{"compound": "trigonal Sn3Ge2Si7", "space_group": "No. 156", "system": "biaxially strained by +2% in the (11-20) plane", "method": "HISS+SOC", "computed min. direct gap [eV]": 0.722}
{"compound": "KTlAu2I4", "space_group": "I222", "method": "LC-ωPBE", "computed min. direct gap [eV]": 8.042}
{"compound": "monoclinic MgV2O2F8", "space_group": "No. 12", "system": "biaxially strained by +1% in the (001) plane", "method": "CAM-B3LYP", "computed min. direct gap [eV]": 8.864}
{"compound": "Na2ThF6", "space_group": "Immm", "method": "DFT-PBEsol", "computed min. direct gap [eV]": 6.687}